According to r²SCAN+rVV10, the etch step HF(g) → F (on 1 W) + H (on 1 O) (HF splitting its H-F bond, starting over W and O) on clean (001)-oriented slab of monoclinic WO3 (surface unit cell of 1.08 nm²) (remark: not checked against measurements) has an activation barrier relative to the adsorbed state of 0.07 eV, an energy of the TS referenced to the separated reactants of -0.79 eV and a largest cumulative energy rise between any state and a later one on the reaction pathway of 0.07 eV. At the ωB97M-V/SMD//B3LYP-D4 level, the Si–Cl bond-breaking reaction in water between HF and the Si(SiH3)3–Cl cluster model of halogen-etched Si (2 additional explicit water molecules, 1 M etchant, associative mechanism) (remark: this method missed its lab check; the change with temperature is unreliable) shows a Gibbs free energy barrier at 80 °C (largest rise from the reactants or any preceding minimum) of 68.3 kJ/mol and a log₁₀(k_TST/s⁻¹) per bond (80 °C, [etchant] = 1 M) of 2.8. At the r²SCAN+rVV10 level, the reaction Ta-N + HBr → Ta-Br + H-N of one molecule with one Ta-N bond in Ta3N5 (amorphous) (attack on the Ta of an TaN5 unit at one 2 Å bond chosen for a low saddle point, leaving N shared by 3 Ta at 113° and 137° to that bond) (remark: this method missed its lab check on reaction energies; a learned potential made the glass; other bonds change too; the search is unsure in glasses with a metal; the molecule splits at another bond first; the attacked bond doesn't fully break) shows a reaction Gibbs energy at 25 °C and 1 bar partial pressure of each gas of 0.98 eV, a reaction Gibbs energy at 400 °C and 1 bar partial pressure of each gas of 1.62 eV and a reaction Gibbs energy at 900 °C and 1 bar partial pressure of each gas of 2.45 eV. At the RPBE//rev-vdW-DF2 level, the step Rh(acac)(CO)2* → Rh(CO)2* + acac* on an Rh(211) slab carrying 7.3 preadsorbed CO per nm² (1.78 nm² cell, acac: acetylacetonate) (remark: the reactant is unbound in this method, so this means little) shows a forward activation barrier from the adsorbed reactant of 0.26 eV. At the r²SCAN on r²SCAN+rVV10 geometries level, a C atom (in C2H6AlO; bonded to 3 H and C) of the adsorbed product of the step O-AlEt2* + H2O → O-AlEt(OH)* + C2H6 (earlier: AlEt3 monomer binds at O-H and loses Et as C2H6) on hydroxylated (0001) slab of hexagonal La2O3 (OH coverage: 10.0 nm⁻²) (at a coverage of 0.83/nm²) (remark: one of several forms of this termination; the surface is metastable, as it has a lower form; the product may have lower forms; a little less sure, as it converged slowly) shows a final-state Bader charge of C, including the core-hole charge of -1.07 e and a Bader electron gain ΔN of the adsorbate in response to core ionization (overestimates the transferred charge) of 0.10. At the r²SCAN+rVV10 level, a shorted capacitor of polar (Pca21) Hf0.5Zr0.5O2 (111) between Ir(111) electrodes (6 cation planes thick, ordered alloy, fcc Ir strained to fit the film, abrupt single-domain model, polarization counted from cubic fluorite, with 1 O added for each outermost cation at its top interface, polarized toward the top interface) (remark: not checked against measurements) shows a P_z(film center)/P_z(bulk) of 134 %. At the PBEsol on HSE06 geometries level, the Ca–C complex (CaAl–CAl) in alpha-Al2O3 (R-3c) (charge +1, spin 1/2, about C1 symmetry, nucleus: Al with 6 O at 1.84 to 1.97 Å, 3.85 Å from the atom with the most spin) (remark: a lower, rearranged state exists; the sign means little, as η is near 1) shows a quadrupole coupling constant C_Q(²⁷Al) of 1.91 MHz. According to binary-encounter-Bethe (BEB) theory on G0W0 levels//ωB97X-D3(BJ), gaseous GeH(GeH3) (name: (germyl)hydridogermanium) (remark: not checked against measurements) has a Maxwellian electron-impact ionization rate coefficient at T_e = 2 eV of 6.1e-16 m³/s, a Maxwellian electron-impact ionization rate coefficient at T_e = 3 eV of 4.1e-15 m³/s, a Maxwellian electron-impact ionization rate coefficient at T_e = 5 eV of 2.2e-14 m³/s and a Maxwellian electron-impact ionization rate coefficient at T_e = 10 eV of 9.2e-14 m³/s.